DFT results

DFT-r2SCAN gives the (001) surface plane of rock-salt NbC (d_slab = 17.9 Å) a density of states N(E) averaged over approximately E_F ± 0.2 eV of 0.365 states/eV per atom. DFT-PBEsol predicts that a neutral nitrogen vacancy (V_N) (site 3 of 4) in ordered In0.75Ga0.25N (No. 156) (supercell size: 32 atoms) has an avg. 1NN radial relaxation around the defect (+ outward, − inward) of -0.004 Å and a greatest distance moved by any host atom of 0.333 Å. PBE+U gives Hf3 Nb1 O8 (No. 21) (remark: doubtful) a density of states N(E) averaged over approximately E_F ± 0.4 eV of 0.330 states/eV per atom. PET-OMat-S+D3(BJ) (machine-learned potential) predicts that Sb2Te3 (Pnma) has a K_0 of 28 GPa. Experimentally, Sb2Te3 (R-3m) has a bulk modulus of 44.8 GPa (single crystal). DFT (LDA) gives an antimony substitutional on tin (Sb_Sn) in ordered Sn0.375Si0.125Ge0.5 (No. 215) (on 1 of 12 sublattice sites) (remark: doubtful) a density of states N(E) averaged over approximately E_F ± 0.4 eV of 0.145 states/eV per atom. DFT-PBE gives a neutral Li interstitial in Li5VP2O9 (I4/mcm) (34-atom cell, from the pure elements) a defect formation energy of -0.39 eV. rSCAN gives Mg3 O6 Te1 (No. 148) (remark: doubtful: it includes the strain energy of another functional's geometry) a formation energy per atom of -2.42 eV/atom. DFT-PBE predicts that C3 Hf4 N1 (No. 221) has a density of states N(E) averaged over approximately E_F ± 0.4 eV of 0.176 states/eV per atom and a mixing energy relative to HfN and HfC in the Fm-3m structure of -58.02 meV atom⁻¹. SCAN gives the (0001) surface of beta-Si3N4 (P63/m) (4.4 Å film) a conduction band minimum below the vacuum level of 4.54 eV. In experiments on Si3N4 (amorphous), the electron affinity is 2.1 eV. DFT-PBEsol predicts that ordered Sc0.5In0.5N (No. 156) has a shear modulus (VRH average) of 47.10 GPa, a Young's modulus (Voigt–Reuss–Hill average) of 127.0 GPa, an elastic stiffness c11 of 225.8 GPa, an elastic stiffness c12 of 125.2 GPa and an elastic stiffness c13 of 107.6 GPa. r²SCAN+D3(BJ) gives the (110) surface of zinc-blende AlP (F-43m) (11.6 Å film) a computed smallest valence-to-conduction band gap at the same k-point of 1.991 eV. Experimentally, bulk AlP (cubic, F-43m) has a smallest direct gap of 3.6 eV (4.2 K, at Γ point). PET-MAD-S 1.6 (machine-learned potential) predicts that Li2Pt (P6/mmm) has a formation energy per atom of -0.56 eV/atom. LAK predicts that B4 N3 P1 (No. 8) (remark: doubtful: it includes the strain energy of another functional's geometry) has a formation energy per atom of -0.61 eV/atom. DFT-PBE gives ordered Na0.75Li0.25S (No. 187) a computed band gap E_g of 1.18 eV. DFT-PBE gives the (10-11) surface plane of Cu4 Ni1 (No. 166) (d_slab = 6.5 Å) an E_vac − E_F of 4.63 eV. DFT (LDA) gives a sheet of MnSnH3 (Cmcm) (1 layer) an E_vac − E_F of 4.39 eV.